First-principles data

Q: What does HSE06 + SOC give for GaAs0.75Sb0.25/In0.125Al0.125Ga0.75As0.8125Sb0.1875 on GaAs(001)?
A: The CBO (In₀.₁₂₅Al₀.₁₂₅Ga₀.₇₅As₀.₈₁₂₅Sb₀.₁₈₇₅ − GaAs₀.₇₅Sb₀.₂₅) is 0.0165 eV, the VBO (GaAs₀.₇₅Sb₀.₂₅ − In₀.₁₂₅Al₀.₁₂₅Ga₀.₇₅As₀.₈₁₂₅Sb₀.₁₈₇₅) is 0.113 eV, the calculated band gap E_g of GaAs₀.₇₅Sb₀.₂₅ is 0.941 eV and the calculated band gap E_g of In₀.₁₂₅Al₀.₁₂₅Ga₀.₇₅As₀.₈₁₂₅Sb₀.₁₈₇₅ is 1.07 eV.

Task: estimate the a dielectric-dependent hybrid + SOC result for K0.5Ag0.5NbO3/KNb0.25Sb0.75O3 on SrTiO3(001) (remark: this method failed a lab check: barrier for electrons).
Answer: CBO (KNb₀.₂₅Sb₀.₇₅O₃ − K₀.₅Ag₀.₅NbO₃) 0.0621 eV

Task: estimate the a dielectric-dependent hybrid + SOC result for the β-Al₀.₇₅In₀.₅Ga₀.₇₅O₃/β-Ga₂O₃ heterojunction grown on β-Al₀.₇₅In₀.₅Ga₀.₇₅O₃(001).
Answer: CBO (β-Ga₂O₃ − β-Al₀.₇₅In₀.₅Ga₀.₇₅O₃) -0.150 eV, calculated band gap E_g of β-Al₀.₇₅In₀.₅Ga₀.₇₅O₃ 4.94 eV and calculated band gap E_g of β-Ga₂O₃ 4.80 eV

Q: What does HSE06 + SOC give for Ge/Zn0.25Cd0.625Mg0.125S on Ge(110) (remark: this method failed a lab check: barrier for electrons)?
A: The CBO (Zn₀.₂₅Cd₀.₆₂₅Mg₀.₁₂₅S − Ge) is -0.283 eV.

Task: estimate the a dielectric-dependent hybrid + SOC result for the β-Al₀.₇₅In₀.₅Ga₀.₇₅O₃/β-Al₁.₅In₀.₂₅Ga₀.₂₅O₃ heterojunction grown on β-Ga₂O₃(001).
Answer: CBO (β-Al₁.₅In₀.₂₅Ga₀.₂₅O₃ − β-Al₀.₇₅In₀.₅Ga₀.₇₅O₃) 0.813 eV, calculated band gap E_g of β-Al₀.₇₅In₀.₅Ga₀.₇₅O₃ 4.99 eV and calculated band gap E_g of β-Al₁.₅In₀.₂₅Ga₀.₂₅O₃ 6.21 eV

Task: estimate the HSE06 + SOC result for the In₀.₁₈₇₅Al₀.₈₁₂₅As₀.₆₈₇₅P₀.₃₁₂₅/AlAs heterojunction grown on GaAs₀.₆₂₅P₀.₃₇₅(001).
Answer: CBO (AlAs − In₀.₁₈₇₅Al₀.₈₁₂₅As₀.₆₈₇₅P₀.₃₁₂₅) -0.0161 eV, VBO (In₀.₁₈₇₅Al₀.₈₁₂₅As₀.₆₈₇₅P₀.₃₁₂₅ − AlAs) 0.0109 eV, calculated band gap E_g of In₀.₁₈₇₅Al₀.₈₁₂₅As₀.₆₈₇₅P₀.₃₁₂₅ 1.85 eV and calculated band gap E_g of AlAs 1.84 eV

Task: estimate the HSE06 + SOC result for the In₀.₅Al₀.₅As₀.₉₃₇₅Sb₀.₀₆₂₅/In₀.₃₇₅Al₀.₆₂₅As₀.₇₅Sb₀.₂₅ heterojunction grown on InP(001).
Answer: CBO (In₀.₃₇₅Al₀.₆₂₅As₀.₇₅Sb₀.₂₅ − In₀.₅Al₀.₅As₀.₉₃₇₅Sb₀.₀₆₂₅) 0.267 eV, VBO (In₀.₅Al₀.₅As₀.₉₃₇₅Sb₀.₀₆₂₅ − In₀.₃₇₅Al₀.₆₂₅As₀.₇₅Sb₀.₂₅) -0.214 eV, calculated band gap E_g of In₀.₅Al₀.₅As₀.₉₃₇₅Sb₀.₀₆₂₅ 1.27 eV and calculated band gap E_g of In₀.₃₇₅Al₀.₆₂₅As₀.₇₅Sb₀.₂₅ 1.32 eV

Task: estimate the HSE06 + SOC result for AlP0.8125Sb0.1875/GaAs on GaAs(110).
Answer: CBO (GaAs − AlP₀.₈₁₂₅Sb₀.₁₈₇₅) 0.149 eV, VBO (AlP₀.₈₁₂₅Sb₀.₁₈₇₅ − GaAs) -0.439 eV, calculated band gap E_g of AlP₀.₈₁₂₅Sb₀.₁₈₇₅ 1.59 eV and calculated band gap E_g of GaAs 1.30 eV

Q: What does HSE06 + SOC give for Cd0.125Zn0.875O/ZnO on GaN(0001)?
A: The CBO (ZnO − Cd₀.₁₂₅Zn₀.₈₇₅O) is 0.313 eV, the calculated band gap E_g of Cd₀.₁₂₅Zn₀.₈₇₅O is 2.10 eV and the calculated band gap E_g of ZnO is 2.46 eV.

Q: What does HSE06 + SOC give for the In₀.₆₂₅Ga₀.₃₇₅P/In₀.₁₂₅Ga₀.₈₇₅As heterojunction grown on In₀.₁₂₅Ga₀.₈₇₅As(001)?
A: The CBO (In₀.₁₂₅Ga₀.₈₇₅As − In₀.₆₂₅Ga₀.₃₇₅P) is -0.212 eV, the VBO (In₀.₆₂₅Ga₀.₃₇₅P − In₀.₁₂₅Ga₀.₈₇₅As) is -0.455 eV, the calculated band gap E_g of In₀.₆₂₅Ga₀.₃₇₅P is 1.72 eV and the calculated band gap E_g of In₀.₁₂₅Ga₀.₈₇₅As is 1.05 eV.

Task: estimate the HSE06 + SOC result for the Ge/GaAs₀.₃₁₂₅P₀.₄₃₇₅Sb₀.₂₅ heterojunction grown on Ge(110) (remark: this method failed a lab check: barrier for electrons).
Answer: CBO (GaAs₀.₃₁₂₅P₀.₄₃₇₅Sb₀.₂₅ − Ge) 0.277 eV

Task: estimate the a dielectric-dependent hybrid + SOC result for YAl0.25Lu0.75O3/SrTiO3 on YAl0.25Lu0.75O3(001) (remark: this method failed a lab check: barrier for electrons).
Answer: CBO (SrTiO₃ − YAl₀.₂₅Lu₀.₇₅O₃) -2.89 eV

Task: estimate the HSE06 + SOC result for the GaN/Al₀.₃₁₂₅Ga₀.₆₈₇₅N heterojunction grown on GaN(0001).
Answer: CBO (Al₀.₃₁₂₅Ga₀.₆₈₇₅N − GaN) 0.332 eV, calculated band gap E_g of GaN 3.22 eV and calculated band gap E_g of Al₀.₃₁₂₅Ga₀.₆₈₇₅N 3.80 eV

Task: estimate the HSE06 + SOC result for the Zn₀.₁₂₅Cd₀.₈₇₅Te/MgS₀.₃₁₂₅Te₀.₆₈₇₅ heterojunction grown on Zn₀.₂₅Cd₀.₇₅Te(001).
Answer: CBO (MgS₀.₃₁₂₅Te₀.₆₈₇₅ − Zn₀.₁₂₅Cd₀.₈₇₅Te) 0.691 eV, VBO (Zn₀.₁₂₅Cd₀.₈₇₅Te − MgS₀.₃₁₂₅Te₀.₆₈₇₅) 0.644 eV, calculated band gap E_g of Zn₀.₁₂₅Cd₀.₈₇₅Te 1.30 eV and calculated band gap E_g of MgS₀.₃₁₂₅Te₀.₆₈₇₅ 2.64 eV

Task: estimate the HSE06 + SOC result for the Ge₀.₈₇₅Sn₀.₁₂₅/Si₀.₃₄₃₇₅Ge₀.₆₅₆₂₅ heterojunction grown on Ge(001).
Answer: CBO (Si₀.₃₄₃₇₅Ge₀.₆₅₆₂₅ − Ge₀.₈₇₅Sn₀.₁₂₅) -0.101 eV, VBO (Ge₀.₈₇₅Sn₀.₁₂₅ − Si₀.₃₄₃₇₅Ge₀.₆₅₆₂₅) 0.455 eV and calculated band gap E_g of Si₀.₃₄₃₇₅Ge₀.₆₅₆₂₅ 0.737 eV

Task: estimate the HSE06 + SOC result for the GaSb/InAs heterojunction grown on GaSb(110).
Answer: CBO (InAs − GaSb) -0.931 eV, VBO (GaSb − InAs) 0.591 eV, calculated band gap E_g of GaSb 0.593 eV and calculated band gap E_g of InAs 0.253 eV
Experiment gives the interface of GaSb with InAs a valence band offset of 0.51 eV (GaSb's edge is the higher, (100) face, derived from measured 0.150 eV band overlap, superlattice optical absorption). Experiment gives the interface of InAs with GaSb a conduction band offset of 0.88 eV (GaSb's edge is the higher, 300 K).

Task: estimate the HSE06 + SOC result for Zn0.5Cd0.5Se/Hg0.1875Cd0.4375Mg0.375S on Zn0.75Cd0.25Se(001).
Answer: CBO (Hg₀.₁₈₇₅Cd₀.₄₃₇₅Mg₀.₃₇₅S − Zn₀.₅Cd₀.₅Se) -0.0847 eV, VBO (Zn₀.₅Cd₀.₅Se − Hg₀.₁₈₇₅Cd₀.₄₃₇₅Mg₀.₃₇₅S) 0.751 eV, calculated band gap E_g of Zn₀.₅Cd₀.₅Se 1.73 eV and calculated band gap E_g of Hg₀.₁₈₇₅Cd₀.₄₃₇₅Mg₀.₃₇₅S 2.40 eV

Q: What does a dielectric-dependent hybrid + SOC give for Sr0.5Ca0.5HfO3/SrTiO3 on CaZrO3(001) (remark: this method failed a lab check: barrier for electrons)?
A: The CBO (SrTiO₃ − Sr₀.₅Ca₀.₅HfO₃) is -2.37 eV.

Q: What does HSE06 + SOC give for the In₀.₈₁₂₅Ga₀.₁₈₇₅As₀.₈₁₂₅Sb₀.₁₈₇₅/In₀.₆₈₇₅Al₀.₃₁₂₅As heterojunction grown on In₀.₆₂₅Al₀.₃₇₅As(001)?
A: The CBO (In₀.₆₈₇₅Al₀.₃₁₂₅As − In₀.₈₁₂₅Ga₀.₁₈₇₅As₀.₈₁₂₅Sb₀.₁₈₇₅) is 0.366 eV, the VBO (In₀.₈₁₂₅Ga₀.₁₈₇₅As₀.₈₁₂₅Sb₀.₁₈₇₅ − In₀.₆₈₇₅Al₀.₃₁₂₅As) is 0.425 eV, the calculated band gap E_g of In₀.₈₁₂₅Ga₀.₁₈₇₅As₀.₈₁₂₅Sb₀.₁₈₇₅ is 0.198 eV and the calculated band gap E_g of In₀.₆₈₇₅Al₀.₃₁₂₅As is 0.990 eV.

Task: estimate the HSE06 + SOC result for the In₀.₈₁₂₅Ga₀.₁₈₇₅As/InAs heterojunction grown on InAs(001).
Answer: CBO (InAs − In₀.₈₁₂₅Ga₀.₁₈₇₅As) -0.0184 eV, VBO (In₀.₈₁₂₅Ga₀.₁₈₇₅As − InAs) 0.0558 eV, calculated band gap E_g of In₀.₈₁₂₅Ga₀.₁₈₇₅As 0.262 eV and calculated band gap E_g of InAs 0.300 eV

Task: estimate the HSE06 + SOC result for GaP0.8125Sb0.1875/AlAs0.75P0.25 on GaAs(001).
Answer: CBO (AlAs₀.₇₅P₀.₂₅ − GaP₀.₈₁₂₅Sb₀.₁₈₇₅) -0.201 eV, VBO (GaP₀.₈₁₂₅Sb₀.₁₈₇₅ − AlAs₀.₇₅P₀.₂₅) 0.679 eV, calculated band gap E_g of GaP₀.₈₁₂₅Sb₀.₁₈₇₅ 1.46 eV and calculated band gap E_g of AlAs₀.₇₅P₀.₂₅ 1.94 eV

Task: estimate the HSE06 + SOC result for the Si/Si₀.₇₅Ge₀.₂₅ heterojunction grown on Si₀.₂₅Ge₀.₇₅(001).
Answer: CBO (Si₀.₇₅Ge₀.₂₅ − Si) 0.198 eV, VBO (Si − Si₀.₇₅Ge₀.₂₅) -0.122 eV, calculated band gap E_g of Si 0.627 eV and calculated band gap E_g of Si₀.₇₅Ge₀.₂₅ 0.704 eV
In the lab, the interface of Si with Si0.75Ge0.25 shows a conduction band offset of 20 meV (Si0.75Ge0.25's edge is the higher, film, SiGe compressively strained on unstrained Si, type II, heavily doped, uncertainty at least 60 meV, X-ray photoelectron spectroscopy). In the lab, the interface of Si0.75Ge0.25 with Si shows a valence band offset of 0.13 eV (Si0.75Ge0.25's edge is the higher).

Task: estimate the HSE06 + SOC result for the GaAs₀.₆₈₇₅Sb₀.₃₁₂₅/Al₀.₈₇₅Ga₀.₁₂₅As₀.₃₁₂₅Sb₀.₆₈₇₅ heterojunction grown on GaAs₀.₆₈₇₅Sb₀.₃₁₂₅(001).
Answer: CBO (Al₀.₈₇₅Ga₀.₁₂₅As₀.₃₁₂₅Sb₀.₆₈₇₅ − GaAs₀.₆₈₇₅Sb₀.₃₁₂₅) 0.365 eV, VBO (GaAs₀.₆₈₇₅Sb₀.₃₁₂₅ − Al₀.₈₇₅Ga₀.₁₂₅As₀.₃₁₂₅Sb₀.₆₈₇₅) -0.0118 eV, calculated band gap E_g of GaAs₀.₆₈₇₅Sb₀.₃₁₂₅ 0.819 eV and calculated band gap E_g of Al₀.₈₇₅Ga₀.₁₂₅As₀.₃₁₂₅Sb₀.₆₈₇₅ 1.17 eV

Task: estimate the HSE06 + SOC result for the GaAs/In₀.₀₆₂₅Al₀.₁₈₇₅Ga₀.₇₅As₀.₅P₀.₅ heterojunction grown on GaAs(001).
Answer: CBO (In₀.₀₆₂₅Al₀.₁₈₇₅Ga₀.₇₅As₀.₅P₀.₅ − GaAs) 0.284 eV, VBO (GaAs − In₀.₀₆₂₅Al₀.₁₈₇₅Ga₀.₇₅As₀.₅P₀.₅) 0.270 eV, calculated band gap E_g of GaAs 1.30 eV and calculated band gap E_g of In₀.₀₆₂₅Al₀.₁₈₇₅Ga₀.₇₅As₀.₅P₀.₅ 1.86 eV